DFT results

compound, system, theory, remark, log10 of the ratio of the uptake rate on W(110) to that on SiO₂ at 150 °C, log10 of the ratio of the uptake rate on W(110) to that on SiO₂ at 250 °C, log10 of the ratio of the uptake rate on W(110) to that on SiO₂ at 350 °C
W(110) (clean) vs. a-SiO₂ (4.1 OH nm⁻²), "initial uptake of tris(dimethylamino)silane after the inhibitor aniline (100 Pa; a layer with a one-molecule gap in each cell wherever it stays), P_prec = 10 Pa", transition-state theory on optB88-vdW//r2SCAN+rVV10 (no better than guessing on published processes), "r2SCAN+rVV10 missed its lab check on sticking probabilities; first steps on ideal surfaces, not a film's selectivity; one patch of a glass that a learned potential made; the slab has a lower form; this approach missed its lab check on selectivity; uptake on W(110) is rough", 0.2, 1.2, 2.2